When N<sub>O</sub> in ZnInGaO<sub>4</sub> in #160 (ordered model, (3 Ga + 1 Zn)-coordinated O site, charge -1, no free-carrier scattering, 1e20 defects/cm³, 300 K, relaxation-time approximation) is calculated with HSE06 (partly with r2SCAN force constants) + T-matrix and Boltzmann transport (remark: the same calculation in r2SCAN missed its lab check on dopants that give free carriers; the defect's scattering is probably a little low; the real, disordered material conducts heat much less well), the phonon mean free path (MFP) at which cumulative κ reaches 50% of the total is 150 nm.